Computed values

Boltzmann equation in r2SCAN, with N's mass set to 31 predicts that ZnGa2SnN4 [I-42m, #121] (temperature: 300, mass of: N, mass: 31.0) has a share of κ_lat due to interband phonon tunnelling at 300 K (r2SCAN, Boltzmann equation, mass substitution on one element) of 0.41 %, a Γ_4ph/Γ_total of heat-carrying phonons at 300 K (r2SCAN, BTE, mass of one element changed) of 3.9 %, a phonon MFP at 50% κ_L accumulation at 300 K from the r2SCAN BTE with the atomic mass of one element modified of 267.0 nm, a lattice thermal conductivity along the a axis at 300 K from the Boltzmann transport equation in r2SCAN with the atomic mass of one element changed of 55.35 W m-1 K-1, a phonon thermal conductivity along the b axis at T = 300 K from r²SCAN Boltzmann transport calculations with the mass of one atomic species modified of 55.35 W m-1 K-1 and a κ_L along c at 300 K (r2SCAN BTE, mass of one atomic species changed) of 58.96 W m-1 K-1.
Boltzmann equation in r2SCAN, with Zn's mass set to 24.3 gives Mg3ZnO4 [Pm-3m] (temperature: 300, grain: 20, mass of: Zn, mass: 24.3) a share of κ_lat due to interband phonon tunnelling at 300 K (r2SCAN, Boltzmann equation, mass substitution on one element) of 2.42 %, a Γ_4ph/Γ_total of heat-carrying phonons at 300 K (r2SCAN, BTE, mass of one element changed) of 9.9 %, a phonon MFP at 50% κ_L accumulation at 300 K from the r2SCAN BTE with the atomic mass of one element modified of 63.8 nm, a lattice thermal conductivity along the a axis at 300 K from the Boltzmann transport equation in r2SCAN with the atomic mass of one element changed of 39.82 W m-1 K-1, a phonon thermal conductivity along the b axis at T = 300 K from r²SCAN Boltzmann transport calculations with the mass of one atomic species modified of 39.82 W m-1 K-1 and a κ_L along c at 300 K (r2SCAN BTE, mass of one atomic species changed) of 39.82 W m-1 K-1.
Boltzmann equation in r2SCAN+rVV10, with Mg's mass set to 70 gives MgGa2GeN4 [Pmn21, #31] (temperature: 300, mass of: Mg, mass: 70.0) a share of κ_lat due to interband phonon tunnelling at 300 K (r2SCAN, Boltzmann equation, mass substitution on one element) of 0.27 %, a Γ_4ph/Γ_total of heat-carrying phonons at 300 K (r2SCAN, BTE, mass of one element changed) of 2.9 %, a phonon MFP at 50% κ_L accumulation at 300 K from the r2SCAN BTE with the atomic mass of one element modified of 411.3 nm, a lattice thermal conductivity along the a axis at 300 K from the Boltzmann transport equation in r2SCAN with the atomic mass of one element changed of 84.35 W m-1 K-1, a phonon thermal conductivity along the b axis at T = 300 K from r²SCAN Boltzmann transport calculations with the mass of one atomic species modified of 84.15 W m-1 K-1 and a κ_L along c at 300 K (r2SCAN BTE, mass of one atomic species changed) of 87.20 W m-1 K-1.
Boltzmann equation in r2SCAN+rVV10, with K's mass set to 132.9 gives Cs3K2SnP3 [P21/c, #14] (temperature: 300, mass of: K, mass: 132.9) a share of κ_lat due to interband phonon tunnelling at 300 K (r2SCAN, Boltzmann equation, mass substitution on one element) of 30.88 %, a Γ_4ph/Γ_total of heat-carrying phonons at 300 K (r2SCAN, BTE, mass of one element changed) of 10.9 %, a phonon MFP at 50% κ_L accumulation at 300 K from the r2SCAN BTE with the atomic mass of one element modified of 24.3 nm, a lattice thermal conductivity along the a axis at 300 K from the Boltzmann transport equation in r2SCAN with the atomic mass of one element changed of 0.44 W m-1 K-1, a phonon thermal conductivity along the b axis at T = 300 K from r²SCAN Boltzmann transport calculations with the mass of one atomic species modified of 0.41 W m-1 K-1 and a κ_L along c at 300 K (r2SCAN BTE, mass of one atomic species changed) of 0.43 W m-1 K-1.
Boltzmann equation in r2SCAN, with Al's mass set to 69.7 predicts that CuAu-ordered Ga0.5Al0.5N [P-4m2, #115] (temperature: 300, grain: 20, mass of: Al, mass: 69.7) has a share of κ_lat due to interband phonon tunnelling at 300 K (r2SCAN, Boltzmann equation, mass substitution on one element) of 0.02 %, a Γ_4ph/Γ_total of heat-carrying phonons at 300 K (r2SCAN, BTE, mass of one element changed) of 5.9 %, a phonon MFP at 50% κ_L accumulation at 300 K from the r2SCAN BTE with the atomic mass of one element modified of 240.4 nm, a lattice thermal conductivity along the a axis at 300 K from the Boltzmann transport equation in r2SCAN with the atomic mass of one element changed of 231.08 W m-1 K-1, a phonon thermal conductivity along the b axis at T = 300 K from r²SCAN Boltzmann transport calculations with the mass of one atomic species modified of 231.08 W m-1 K-1 and a κ_L along c at 300 K (r2SCAN BTE, mass of one atomic species changed) of 215.75 W m-1 K-1.
Boltzmann equation in r2SCAN+rVV10, with Bi's mass set to 121.8 gives ordered K0.5Na0.5GaBiSb3 [Pmn21, #31] (temperature: 300, mass of: Bi, mass: 121.8) a share of κ_lat due to interband phonon tunnelling at 300 K (r2SCAN, Boltzmann equation, mass substitution on one element) of 10.73 %, a Γ_4ph/Γ_total of heat-carrying phonons at 300 K (r2SCAN, BTE, mass of one element changed) of 16.7 %, a phonon MFP at 50% κ_L accumulation at 300 K from the r2SCAN BTE with the atomic mass of one element modified of 11.9 nm, a lattice thermal conductivity along the a axis at 300 K from the Boltzmann transport equation in r2SCAN with the atomic mass of one element changed of 1.78 W m-1 K-1, a phonon thermal conductivity along the b axis at T = 300 K from r²SCAN Boltzmann transport calculations with the mass of one atomic species modified of 0.48 W m-1 K-1 and a κ_L along c at 300 K (r2SCAN BTE, mass of one atomic species changed) of 0.44 W m-1 K-1.
Boltzmann equation in r2SCAN, with Be's mass set to 65.4 predicts that ZnBeS2 [I-42d] (temperature: 300, grain: 20, mass of: Be, mass: 65.4) has a share of κ_lat due to interband phonon tunnelling at 300 K (r2SCAN, Boltzmann equation, mass substitution on one element) of 0.72 %, a Γ_4ph/Γ_total of heat-carrying phonons at 300 K (r2SCAN, BTE, mass of one element changed) of 10.0 %, a phonon MFP at 50% κ_L accumulation at 300 K from the r2SCAN BTE with the atomic mass of one element modified of 267.8 nm, a lattice thermal conductivity along the a axis at 300 K from the Boltzmann transport equation in r2SCAN with the atomic mass of one element changed of 29.91 W m-1 K-1, a phonon thermal conductivity along the b axis at T = 300 K from r²SCAN Boltzmann transport calculations with the mass of one atomic species modified of 29.91 W m-1 K-1 and a κ_L along c at 300 K (r2SCAN BTE, mass of one atomic species changed) of 28.78 W m-1 K-1.
Boltzmann equation in r2SCAN, with V's mass set to 181 predicts that sulvanite-type Cu3VTe4 (temperature: 300, mass of: V, mass: 181.0) has a share of κ_lat due to interband phonon tunnelling at 300 K (r2SCAN, Boltzmann equation, mass substitution on one element) of 0.82 %, a Γ_4ph/Γ_total of heat-carrying phonons at 300 K (r2SCAN, BTE, mass of one element changed) of 9.0 %, a phonon MFP at 50% κ_L accumulation at 300 K from the r2SCAN BTE with the atomic mass of one element modified of 108.7 nm, a lattice thermal conductivity along the a axis at 300 K from the Boltzmann transport equation in r2SCAN with the atomic mass of one element changed of 5.81 W m-1 K-1, a phonon thermal conductivity along the b axis at T = 300 K from r²SCAN Boltzmann transport calculations with the mass of one atomic species modified of 5.81 W m-1 K-1 and a κ_L along c at 300 K (r2SCAN BTE, mass of one atomic species changed) of 5.81 W m-1 K-1.
Boltzmann equation in r2SCAN+rVV10, with Ir's mass set to 114.8 gives IrSiSe3 [P-31m] (temperature: 300, mass of: Ir, mass: 114.8) a share of κ_lat due to interband phonon tunnelling at 300 K (r2SCAN, Boltzmann equation, mass substitution on one element) of 0.46 %, a Γ_4ph/Γ_total of heat-carrying phonons at 300 K (r2SCAN, BTE, mass of one element changed) of 2.9 %, a phonon MFP at 50% κ_L accumulation at 300 K from the r2SCAN BTE with the atomic mass of one element modified of 139.6 nm, a lattice thermal conductivity along the a axis at 300 K from the Boltzmann transport equation in r2SCAN with the atomic mass of one element changed of 32.81 W m-1 K-1, a phonon thermal conductivity along the b axis at T = 300 K from r²SCAN Boltzmann transport calculations with the mass of one atomic species modified of 32.81 W m-1 K-1 and a κ_L along c at 300 K (r2SCAN BTE, mass of one atomic species changed) of 1.67 W m-1 K-1.
Boltzmann equation in r2SCAN+rVV10, with Pb's mass set to 72.6 gives Pb3Ge10Te10S3 [R3, #146] (temperature: 300, mass of: Pb, mass: 72.6) a share of κ_lat due to interband phonon tunnelling at 300 K (r2SCAN, Boltzmann equation, mass substitution on one element) of 22.98 %, a Γ_4ph/Γ_total of heat-carrying phonons at 300 K (r2SCAN, BTE, mass of one element changed) of 7.5 %, a phonon MFP at 50% κ_L accumulation at 300 K from the r2SCAN BTE with the atomic mass of one element modified of 21.3 nm, a lattice thermal conductivity along the a axis at 300 K from the Boltzmann transport equation in r2SCAN with the atomic mass of one element changed of 1.23 W m-1 K-1, a phonon thermal conductivity along the b axis at T = 300 K from r²SCAN Boltzmann transport calculations with the mass of one atomic species modified of 1.23 W m-1 K-1 and a κ_L along c at 300 K (r2SCAN BTE, mass of one atomic species changed) of 0.74 W m-1 K-1.
Boltzmann equation in r2SCAN, with Sc's mass set to 88.9 gives ScGaO3 [P63cm, #185] (temperature: 300, mass of: Sc, mass: 88.9) a share of κ_lat due to interband phonon tunnelling at 300 K (r2SCAN, Boltzmann equation, mass substitution on one element) of 6.31 %, a Γ_4ph/Γ_total of heat-carrying phonons at 300 K (r2SCAN, BTE, mass of one element changed) of 3.4 %, a phonon MFP at 50% κ_L accumulation at 300 K from the r2SCAN BTE with the atomic mass of one element modified of 73.4 nm, a lattice thermal conductivity along the a axis at 300 K from the Boltzmann transport equation in r2SCAN with the atomic mass of one element changed of 11.08 W m-1 K-1, a phonon thermal conductivity along the b axis at T = 300 K from r²SCAN Boltzmann transport calculations with the mass of one atomic species modified of 11.08 W m-1 K-1 and a κ_L along c at 300 K (r2SCAN BTE, mass of one atomic species changed) of 12.44 W m-1 K-1.
Boltzmann equation in r2SCAN, with Ge's mass set to 28.1 predicts that GeSi3C4 [I-42m] (temperature: 300, grain: 20, mass of: Ge, mass: 28.1) has a share of κ_lat due to interband phonon tunnelling at 300 K (r2SCAN, Boltzmann equation, mass substitution on one element) of 0.09 %, a Γ_4ph/Γ_total of heat-carrying phonons at 300 K (r2SCAN, BTE, mass of one element changed) of 1.2 %, a phonon MFP at 50% κ_L accumulation at 300 K from the r2SCAN BTE with the atomic mass of one element modified of 625.4 nm, a lattice thermal conductivity along the a axis at 300 K from the Boltzmann transport equation in r2SCAN with the atomic mass of one element changed of 372.56 W m-1 K-1, a phonon thermal conductivity along the b axis at T = 300 K from r²SCAN Boltzmann transport calculations with the mass of one atomic species modified of 372.56 W m-1 K-1 and a κ_L along c at 300 K (r2SCAN BTE, mass of one atomic species changed) of 337.07 W m-1 K-1.
Boltzmann equation in r2SCAN, with Si's mass set to 72.6 predicts that MgAlSiP3 [C222, #21] (temperature: 300, mass of: Si, mass: 72.6) has a share of κ_lat due to interband phonon tunnelling at 300 K (r2SCAN, Boltzmann equation, mass substitution on one element) of 0.59 %, a Γ_4ph/Γ_total of heat-carrying phonons at 300 K (r2SCAN, BTE, mass of one element changed) of 5.7 %, a phonon MFP at 50% κ_L accumulation at 300 K from the r2SCAN BTE with the atomic mass of one element modified of 212.3 nm, a lattice thermal conductivity along the a axis at 300 K from the Boltzmann transport equation in r2SCAN with the atomic mass of one element changed of 24.73 W m-1 K-1, a phonon thermal conductivity along the b axis at T = 300 K from r²SCAN Boltzmann transport calculations with the mass of one atomic species modified of 31.69 W m-1 K-1 and a κ_L along c at 300 K (r2SCAN BTE, mass of one atomic species changed) of 26.02 W m-1 K-1.
Boltzmann equation in r2SCAN, with Nb's mass set to 180.9 gives ordered CaTa0.5Nb0.5O2F [Pma2, #28] (temperature: 300, mass of: Nb, mass: 180.9) a share of κ_lat due to interband phonon tunnelling at 300 K (r2SCAN, Boltzmann equation, mass substitution on one element) of 3.13 %, a Γ_4ph/Γ_total of heat-carrying phonons at 300 K (r2SCAN, BTE, mass of one element changed) of 7.0 %, a phonon MFP at 50% κ_L accumulation at 300 K from the r2SCAN BTE with the atomic mass of one element modified of 58.7 nm, a lattice thermal conductivity along the a axis at 300 K from the Boltzmann transport equation in r2SCAN with the atomic mass of one element changed of 20.38 W m-1 K-1, a phonon thermal conductivity along the b axis at T = 300 K from r²SCAN Boltzmann transport calculations with the mass of one atomic species modified of 3.83 W m-1 K-1 and a κ_L along c at 300 K (r2SCAN BTE, mass of one atomic species changed) of 19.71 W m-1 K-1.
Boltzmann equation in r2SCAN, with W's mass set to 27 predicts that Al2WO6 [P-31m, #162] (temperature: 300, grain: 20, mass of: W, mass: 27.0) has a share of κ_lat due to interband phonon tunnelling at 300 K (r2SCAN, Boltzmann equation, mass substitution on one element) of 2.04 %, a Γ_4ph/Γ_total of heat-carrying phonons at 300 K (r2SCAN, BTE, mass of one element changed) of 3.7 %, a phonon MFP at 50% κ_L accumulation at 300 K from the r2SCAN BTE with the atomic mass of one element modified of 35.5 nm, a lattice thermal conductivity along the a axis at 300 K from the Boltzmann transport equation in r2SCAN with the atomic mass of one element changed of 29.63 W m-1 K-1, a phonon thermal conductivity along the b axis at T = 300 K from r²SCAN Boltzmann transport calculations with the mass of one atomic species modified of 29.63 W m-1 K-1 and a κ_L along c at 300 K (r2SCAN BTE, mass of one atomic species changed) of 34.53 W m-1 K-1.
Boltzmann equation in r2SCAN, with Si's mass set to 10.8 predicts that GeSiB7As7 [Pmm2, #25] (temperature: 300, mass of: Si, mass: 10.8) has a share of κ_lat due to interband phonon tunnelling at 300 K (r2SCAN, Boltzmann equation, mass substitution on one element) of 0.03 %, a Γ_4ph/Γ_total of heat-carrying phonons at 300 K (r2SCAN, BTE, mass of one element changed) of 17.7 %, a phonon MFP at 50% κ_L accumulation at 300 K from the r2SCAN BTE with the atomic mass of one element modified of 476.1 nm, a lattice thermal conductivity along the a axis at 300 K from the Boltzmann transport equation in r2SCAN with the atomic mass of one element changed of 373.51 W m-1 K-1, a phonon thermal conductivity along the b axis at T = 300 K from r²SCAN Boltzmann transport calculations with the mass of one atomic species modified of 379.78 W m-1 K-1 and a κ_L along c at 300 K (r2SCAN BTE, mass of one atomic species changed) of 138.32 W m-1 K-1.
Boltzmann equation in r2SCAN, with S's mass set to 14 gives Ga2SiS [I-42d, #122] (temperature: 300, mass of: S, mass: 14.0) a share of κ_lat due to interband phonon tunnelling at 300 K (r2SCAN, Boltzmann equation, mass substitution on one element) of 1.36 %, a Γ_4ph/Γ_total of heat-carrying phonons at 300 K (r2SCAN, BTE, mass of one element changed) of 10.5 %, a phonon MFP at 50% κ_L accumulation at 300 K from the r2SCAN BTE with the atomic mass of one element modified of 118.0 nm, a lattice thermal conductivity along the a axis at 300 K from the Boltzmann transport equation in r2SCAN with the atomic mass of one element changed of 14.78 W m-1 K-1, a phonon thermal conductivity along the b axis at T = 300 K from r²SCAN Boltzmann transport calculations with the mass of one atomic species modified of 14.78 W m-1 K-1 and a κ_L along c at 300 K (r2SCAN BTE, mass of one atomic species changed) of 15.49 W m-1 K-1.
Boltzmann equation in r2SCAN+rVV10, with Hf's mass set to 91.2 gives LiHfZrRh2CuSn2 [R3m, #160] (temperature: 300, mass of: Hf, mass: 91.2) a share of κ_lat due to interband phonon tunnelling at 300 K (r2SCAN, Boltzmann equation, mass substitution on one element) of 11.84 %, a Γ_4ph/Γ_total of heat-carrying phonons at 300 K (r2SCAN, BTE, mass of one element changed) of 20.6 %, a phonon MFP at 50% κ_L accumulation at 300 K from the r2SCAN BTE with the atomic mass of one element modified of 12.6 nm, a lattice thermal conductivity along the a axis at 300 K from the Boltzmann transport equation in r2SCAN with the atomic mass of one element changed of 2.15 W m-1 K-1, a phonon thermal conductivity along the b axis at T = 300 K from r²SCAN Boltzmann transport calculations with the mass of one atomic species modified of 2.15 W m-1 K-1 and a κ_L along c at 300 K (r2SCAN BTE, mass of one atomic species changed) of 2.35 W m-1 K-1.
Boltzmann equation in r2SCAN, with Si's mass set to 72.6 predicts that ordered Ge0.5Si0.5O2 [Cmmm, #65] (temperature: 300, grain: 20, mass of: Si, mass: 72.6) has a share of κ_lat due to interband phonon tunnelling at 300 K (r2SCAN, Boltzmann equation, mass substitution on one element) of 0.63 %, a Γ_4ph/Γ_total of heat-carrying phonons at 300 K (r2SCAN, BTE, mass of one element changed) of 2.3 %, a phonon MFP at 50% κ_L accumulation at 300 K from the r2SCAN BTE with the atomic mass of one element modified of 68.4 nm, a lattice thermal conductivity along the a axis at 300 K from the Boltzmann transport equation in r2SCAN with the atomic mass of one element changed of 37.90 W m-1 K-1, a phonon thermal conductivity along the b axis at T = 300 K from r²SCAN Boltzmann transport calculations with the mass of one atomic species modified of 45.05 W m-1 K-1 and a κ_L along c at 300 K (r2SCAN BTE, mass of one atomic species changed) of 63.92 W m-1 K-1.
Boltzmann equation in r2SCAN, with Co's mass set to 30 predicts that ThCoSb [F-43m, #216] (temperature: 300, mass of: Co, mass: 30.0) has a share of κ_lat due to interband phonon tunnelling at 300 K (r2SCAN, Boltzmann equation, mass substitution on one element) of 3.00 %, a Γ_4ph/Γ_total of heat-carrying phonons at 300 K (r2SCAN, BTE, mass of one element changed) of 9.0 %, a phonon MFP at 50% κ_L accumulation at 300 K from the r2SCAN BTE with the atomic mass of one element modified of 27.5 nm, a lattice thermal conductivity along the a axis at 300 K from the Boltzmann transport equation in r2SCAN with the atomic mass of one element changed of 5.60 W m-1 K-1, a phonon thermal conductivity along the b axis at T = 300 K from r²SCAN Boltzmann transport calculations with the mass of one atomic species modified of 5.60 W m-1 K-1 and a κ_L along c at 300 K (r2SCAN BTE, mass of one atomic species changed) of 5.60 W m-1 K-1.
Boltzmann equation in r2SCAN, with Mg's mass set to 9 gives ordered Mg0.25Zn0.75S [P-43m, #215] (temperature: 300, mass of: Mg, mass: 9.0) a share of κ_lat due to interband phonon tunnelling at 300 K (r2SCAN, Boltzmann equation, mass substitution on one element) of 1.20 %, a Γ_4ph/Γ_total of heat-carrying phonons at 300 K (r2SCAN, BTE, mass of one element changed) of 10.8 %, a phonon MFP at 50% κ_L accumulation at 300 K from the r2SCAN BTE with the atomic mass of one element modified of 279.0 nm, a lattice thermal conductivity along the a axis at 300 K from the Boltzmann transport equation in r2SCAN with the atomic mass of one element changed of 17.20 W m-1 K-1, a phonon thermal conductivity along the b axis at T = 300 K from r²SCAN Boltzmann transport calculations with the mass of one atomic species modified of 17.20 W m-1 K-1 and a κ_L along c at 300 K (r2SCAN BTE, mass of one atomic species changed) of 17.20 W m-1 K-1.
Boltzmann equation in r2SCAN, with S's mass set to 79 predicts that Pt3IrS8 [P2/m, #10] (temperature: 300, mass of: S, mass: 79.0) has a share of κ_lat due to interband phonon tunnelling at 300 K (r2SCAN, Boltzmann equation, mass substitution on one element) of 0.73 %, a Γ_4ph/Γ_total of heat-carrying phonons at 300 K (r2SCAN, BTE, mass of one element changed) of 4.9 %, a phonon MFP at 50% κ_L accumulation at 300 K from the r2SCAN BTE with the atomic mass of one element modified of 107.7 nm, a lattice thermal conductivity along the a axis at 300 K from the Boltzmann transport equation in r2SCAN with the atomic mass of one element changed of 17.29 W m-1 K-1, a phonon thermal conductivity along the b axis at T = 300 K from r²SCAN Boltzmann transport calculations with the mass of one atomic species modified of 49.08 W m-1 K-1 and a κ_L along c at 300 K (r2SCAN BTE, mass of one atomic species changed) of 4.68 W m-1 K-1.
Boltzmann equation in r2SCAN, with O's mass set to 64 predicts that CaTa2O4 [Pbcm, #57] (temperature: 300, mass of: O, mass: 64.0) has a share of κ_lat due to interband phonon tunnelling at 300 K (r2SCAN, Boltzmann equation, mass substitution on one element) of 1.89 %, a Γ_4ph/Γ_total of heat-carrying phonons at 300 K (r2SCAN, BTE, mass of one element changed) of 3.2 %, a phonon MFP at 50% κ_L accumulation at 300 K from the r2SCAN BTE with the atomic mass of one element modified of 52.6 nm, a lattice thermal conductivity along the a axis at 300 K from the Boltzmann transport equation in r2SCAN with the atomic mass of one element changed of 28.43 W m-1 K-1, a phonon thermal conductivity along the b axis at T = 300 K from r²SCAN Boltzmann transport calculations with the mass of one atomic species modified of 6.24 W m-1 K-1 and a κ_L along c at 300 K (r2SCAN BTE, mass of one atomic species changed) of 28.95 W m-1 K-1.
Boltzmann equation in r2SCAN, with As's mass set to 12 predicts that Th3As4 [I-43d, #220] (temperature: 300, mass of: As, mass: 12.0) has a share of κ_lat due to interband phonon tunnelling at 300 K (r2SCAN, Boltzmann equation, mass substitution on one element) of 4.76 %, a Γ_4ph/Γ_total of heat-carrying phonons at 300 K (r2SCAN, BTE, mass of one element changed) of 2.6 %, a phonon MFP at 50% κ_L accumulation at 300 K from the r2SCAN BTE with the atomic mass of one element modified of 46.1 nm, a lattice thermal conductivity along the a axis at 300 K from the Boltzmann transport equation in r2SCAN with the atomic mass of one element changed of 4.27 W m-1 K-1, a phonon thermal conductivity along the b axis at T = 300 K from r²SCAN Boltzmann transport calculations with the mass of one atomic species modified of 4.27 W m-1 K-1 and a κ_L along c at 300 K (r2SCAN BTE, mass of one atomic species changed) of 4.27 W m-1 K-1.
Boltzmann equation in r2SCAN, with Th's mass set to 115 gives In2ThO4 [P4/mmm, #123] (temperature: 300, mass of: Th, mass: 115.0) a share of κ_lat due to interband phonon tunnelling at 300 K (r2SCAN, Boltzmann equation, mass substitution on one element) of 2.51 %, a Γ_4ph/Γ_total of heat-carrying phonons at 300 K (r2SCAN, BTE, mass of one element changed) of 4.3 %, a phonon MFP at 50% κ_L accumulation at 300 K from the r2SCAN BTE with the atomic mass of one element modified of 104.9 nm, a lattice thermal conductivity along the a axis at 300 K from the Boltzmann transport equation in r2SCAN with the atomic mass of one element changed of 13.32 W m-1 K-1, a phonon thermal conductivity along the b axis at T = 300 K from r²SCAN Boltzmann transport calculations with the mass of one atomic species modified of 13.32 W m-1 K-1 and a κ_L along c at 300 K (r2SCAN BTE, mass of one atomic species changed) of 9.32 W m-1 K-1.
Boltzmann equation in r2SCAN, with Zn's mass set to 9 predicts that ZnTe (temperature: 300, mass of: Zn, mass: 9.0) has a share of κ_lat due to interband phonon tunnelling at 300 K (r2SCAN, Boltzmann equation, mass substitution on one element) of 0.67 %, a Γ_4ph/Γ_total of heat-carrying phonons at 300 K (r2SCAN, BTE, mass of one element changed) of 13.8 %, a phonon MFP at 50% κ_L accumulation at 300 K from the r2SCAN BTE with the atomic mass of one element modified of 454.5 nm, a lattice thermal conductivity along the a axis at 300 K from the Boltzmann transport equation in r2SCAN with the atomic mass of one element changed of 35.73 W m-1 K-1, a phonon thermal conductivity along the b axis at T = 300 K from r²SCAN Boltzmann transport calculations with the mass of one atomic species modified of 35.73 W m-1 K-1 and a κ_L along c at 300 K (r2SCAN BTE, mass of one atomic species changed) of 35.73 W m-1 K-1.
Boltzmann equation in r2SCAN, with Be's mass set to 24.3 predicts that Be2SiO4 [I-42d, #122] (temperature: 300, mass of: Be, mass: 24.3) has a share of κ_lat due to interband phonon tunnelling at 300 K (r2SCAN, Boltzmann equation, mass substitution on one element) of 1.46 %, a Γ_4ph/Γ_total of heat-carrying phonons at 300 K (r2SCAN, BTE, mass of one element changed) of 2.1 %, a phonon MFP at 50% κ_L accumulation at 300 K from the r2SCAN BTE with the atomic mass of one element modified of 98.5 nm, a lattice thermal conductivity along the a axis at 300 K from the Boltzmann transport equation in r2SCAN with the atomic mass of one element changed of 54.86 W m-1 K-1, a phonon thermal conductivity along the b axis at T = 300 K from r²SCAN Boltzmann transport calculations with the mass of one atomic species modified of 54.86 W m-1 K-1 and a κ_L along c at 300 K (r2SCAN BTE, mass of one atomic species changed) of 52.17 W m-1 K-1.
Boltzmann equation in r2SCAN, with Y's mass set to 138.9 gives La2YGa2Al3O12 [I41/acd, #142] (temperature: 300, mass of: Y, mass: 138.9) a share of κ_lat due to interband phonon tunnelling at 300 K (r2SCAN, Boltzmann equation, mass substitution on one element) of 11.88 %, a Γ_4ph/Γ_total of heat-carrying phonons at 300 K (r2SCAN, BTE, mass of one element changed) of 4.4 %, a phonon MFP at 50% κ_L accumulation at 300 K from the r2SCAN BTE with the atomic mass of one element modified of 168.4 nm, a lattice thermal conductivity along the a axis at 300 K from the Boltzmann transport equation in r2SCAN with the atomic mass of one element changed of 6.11 W m-1 K-1, a phonon thermal conductivity along the b axis at T = 300 K from r²SCAN Boltzmann transport calculations with the mass of one atomic species modified of 6.11 W m-1 K-1 and a κ_L along c at 300 K (r2SCAN BTE, mass of one atomic species changed) of 7.20 W m-1 K-1.
Boltzmann equation in r2SCAN, with Ge's mass set to 118.7 gives chalcopyrite CdGeP2 [I-42d, #122] (temperature: 300, mass of: Ge, mass: 118.7) a share of κ_lat due to interband phonon tunnelling at 300 K (r2SCAN, Boltzmann equation, mass substitution on one element) of 0.60 %, a Γ_4ph/Γ_total of heat-carrying phonons at 300 K (r2SCAN, BTE, mass of one element changed) of 12.9 %, a phonon MFP at 50% κ_L accumulation at 300 K from the r2SCAN BTE with the atomic mass of one element modified of 313.6 nm, a lattice thermal conductivity along the a axis at 300 K from the Boltzmann transport equation in r2SCAN with the atomic mass of one element changed of 16.94 W m-1 K-1, a phonon thermal conductivity along the b axis at T = 300 K from r²SCAN Boltzmann transport calculations with the mass of one atomic species modified of 16.94 W m-1 K-1 and a κ_L along c at 300 K (r2SCAN BTE, mass of one atomic species changed) of 17.14 W m-1 K-1.
Boltzmann equation in r2SCAN, with Rh's mass set to 58.9 gives spinel MgRh2O4 (temperature: 300, mass of: Rh, mass: 58.9) a share of κ_lat due to interband phonon tunnelling at 300 K (r2SCAN, Boltzmann equation, mass substitution on one element) of 1.24 %, a Γ_4ph/Γ_total of heat-carrying phonons at 300 K (r2SCAN, BTE, mass of one element changed) of 2.8 %, a phonon MFP at 50% κ_L accumulation at 300 K from the r2SCAN BTE with the atomic mass of one element modified of 148.1 nm, a lattice thermal conductivity along the a axis at 300 K from the Boltzmann transport equation in r2SCAN with the atomic mass of one element changed of 58.93 W m-1 K-1, a phonon thermal conductivity along the b axis at T = 300 K from r²SCAN Boltzmann transport calculations with the mass of one atomic species modified of 58.93 W m-1 K-1 and a κ_L along c at 300 K (r2SCAN BTE, mass of one atomic species changed) of 58.93 W m-1 K-1.
Boltzmann equation in r2SCAN, with K's mass set to 138.9 gives KLaSn2Te2O12 [P312, #149] (temperature: 300, mass of: K, mass: 138.9) a share of κ_lat due to interband phonon tunnelling at 300 K (r2SCAN, Boltzmann equation, mass substitution on one element) of 6.07 %, a Γ_4ph/Γ_total of heat-carrying phonons at 300 K (r2SCAN, BTE, mass of one element changed) of 8.8 %, a phonon MFP at 50% κ_L accumulation at 300 K from the r2SCAN BTE with the atomic mass of one element modified of 16.0 nm, a lattice thermal conductivity along the a axis at 300 K from the Boltzmann transport equation in r2SCAN with the atomic mass of one element changed of 5.14 W m-1 K-1, a phonon thermal conductivity along the b axis at T = 300 K from r²SCAN Boltzmann transport calculations with the mass of one atomic species modified of 5.14 W m-1 K-1 and a κ_L along c at 300 K (r2SCAN BTE, mass of one atomic species changed) of 0.95 W m-1 K-1.
Boltzmann equation in r2SCAN, with Si's mass set to 69.7 gives ordered Al2Ge0.5Si0.5As2 [R3m, #160] (temperature: 300, mass of: Si, mass: 69.7) a share of κ_lat due to interband phonon tunnelling at 300 K (r2SCAN, Boltzmann equation, mass substitution on one element) of 0.25 %, a Γ_4ph/Γ_total of heat-carrying phonons at 300 K (r2SCAN, BTE, mass of one element changed) of 11.6 %, a phonon MFP at 50% κ_L accumulation at 300 K from the r2SCAN BTE with the atomic mass of one element modified of 241.5 nm, a lattice thermal conductivity along the a axis at 300 K from the Boltzmann transport equation in r2SCAN with the atomic mass of one element changed of 63.24 W m-1 K-1, a phonon thermal conductivity along the b axis at T = 300 K from r²SCAN Boltzmann transport calculations with the mass of one atomic species modified of 63.24 W m-1 K-1 and a κ_L along c at 300 K (r2SCAN BTE, mass of one atomic species changed) of 43.51 W m-1 K-1.